Calculated properties

According to rev-vdW-DF2, N-Nb2O5 has a theoretical density of 4.43 g/cm3 and a decomposition energy (negative if stable) of 16 meV atom⁻¹. In the lab, Nb2O5 (monoclinic) shows a density of 4.6 g/cm³.
At the DFT-r2SCAN level, Hf4Pb2C3 (R-3m, rhombohedral) shows a volume of 18 A^3/atom.